Mg6Co2In (Immm) / r2SCAN meta-GGA / shortest Co–Co distance 2.18 Å / nearest-neighbour bond length d(Mg–Co) 2.62 Å / nearest-neighbour bond length d(Mg–In) 2.90 Å
Sr3Ca4Bi4 (Immm) / HSE06 hybrid DFT / max abs(m) in Sr atomic spheres 0.10 Bohr magnetons
Cu2GaAlO2(AsO4)2 (P21) / r²SCAN+U / E_above_hull 0.0 meV atom⁻¹ / mass density 4.20 g/cm3
NdTmH2Br4 (P-6m2) / HSE06 hybrid DFT (remark: 4f levels left out) / calculated minimum direct band gap 4.42 eV
La3Mg2Sb3O14 (R-3m) / r²SCAN shifted to the HSE06 gap / long-wavelength index of refraction 1.92 / high-frequency dielectric constant 3.69 / refractive index n (λ = 589 nm) 1.95 / long-wavelength birefringence 0.009 / double refraction for 589 nm light 0.010 / Abbe number 42
NbCoRhGa (F-43m) / r2SCAN meta-GGA / modulus of elasticity in shear 74.8 GPa / E-modulus 200 GPa / Poisson's ratio σ 0.34 / mass density 9.50 g/cm3 / bulk modulus of elasticity 208 GPa / universal anisotropy factor A_U 1.6
TaNb2Se4 (C2/m) / HSE06 hybrid DFT / calculated E_gap 0.00 eV
CuInV4S8 (I-4m2) / r2SCAN meta-GGA / maximum spin moment within an atomic sphere 1.70 Bohr magnetons / energy by which the best altermagnetic configuration is favored over the best non-altermagnetic one -20 meV per magnetic atom
Na2Pb3Br8 (C2/m) / r²SCAN+rVV10 / nearest-neighbour bond length d(Na–Br) 2.88 Å / nearest-neighbour bond length d(Pb–Br) 2.94 Å
SrCaLa2Pt (P4/mmm) / r2SCAN meta-GGA / real part of the dielectric constant at a wavelength of 633 nm -6.5 / imaginary part of the relative permittivity at 633 nm 13
Ca2Ag3Sn (Fmmm) / r2SCAN meta-GGA / ε_2^inter(0.5 eV) 60 / ε_2^inter(0.75 eV) 46 / ε_2^inter(1 eV) 38 / ε_2^inter(1.25 eV) 27 / ε_2^inter(1.5 eV) 17 / ε_2^inter(2 eV) 12
ZrNb5C4 (C2/m) / r2SCAN meta-GGA / real part of the dielectric constant at a wavelength of 633 nm 3.6 / imaginary part of the relative permittivity at 633 nm 21
FeAmO3 (Pnma) / r²SCAN+U / 2p-projected electron count per O site in the occupied bands 5.0 / centre of gravity of the occupied O 2p states with respect to the top of the valence band -4.08 eV
Cs2ZnPb (Cmcm) / r2SCAN meta-GGA / effective hole mass parallel to a 0.81 m₀ / hole effective mass along c 1.8 m₀ / hole effective mass along b 3.1 m₀
Ba5SrAg6 (Cmmm) / r2SCAN meta-GGA (remark: metallic, and in good metals electrons carry most of the heat) / B/G 2.12 / longitudinal wave velocity 2.69 km/s / v_t 1.45 km/s / Debye sound velocity v_D 1.62 km/s / θ_Debye 150 K / amorphous limit of the lattice thermal conductivity 0.30 W/m·K
CuF2 (Cmmm) / HSE06 hybrid DFT / calculated E_gap 4.54 eV
V2RhPt (Cmmm) / r2SCAN meta-GGA / modulus of elasticity in shear 117 GPa / E-modulus 298 GPa / Poisson's ratio σ 0.28 / mass density 12 g/cm3 / bulk modulus of elasticity 222 GPa / universal anisotropy factor A_U 1.1
Nd4Co3O10 (P21/c) / r²SCAN+U / 5d-projected electron count per Nd site in the occupied bands 1.2 / band center ε_5d − E_F of occupied Nd states -3.94 eV / 3d-projected electron count per Co site in the occupied bands 7.1 / band center ε_3d − E_F of occupied Co states -3.71 eV / 2p-projected electron count per O site in the occupied bands 5.0 / band center ε_2p − E_F of occupied O states -3.52 eV
KCu2OsBr8 (P-1) / r²SCAN+rVV10 / valence-band separation E_v1 − E_v2 within the VBM spin channel 0.13 eV
Mn3Zn5 (Cmmm) / r2SCAN meta-GGA / elastic stiffness constant C11 128 GPa / elastic stiffness constant C12 55.5 GPa / elastic stiffness constant C13 95.7 GPa / elastic stiffness constant C22 149 GPa / elastic stiffness constant C23 69.1 GPa / elastic stiffness constant C33 106 GPa
CaZrSb (I4/mmm) / r²SCAN+rVV10 / volume-specific absorption cross-section σ_abs/V of a small sphere in H₂O (400–700 nm) 16 μm²/μm³ / volume-specific absorption cross-section σ_abs/V of a small sphere in H₂O (700–1350 nm) 10 μm²/μm³
Sn2O(PO4)2 (Pnma) / r2SCAN meta-GGA / atomic volume 14.2 Å^3/atom
BSF (Amm2) / r²SCAN+rVV10 / m_e* along a 0.27 m₀ / electron effective mass along b 2.1 m₀ / electron m* (∥ c) 3.1 m₀
CsCaUI6 (P-31c) / r²SCAN+U / absolute local spin moment on U including SOC 2.76 Bohr magnetons / total spin magnetic moment with spin-orbit coupling 2.90 μB per formula unit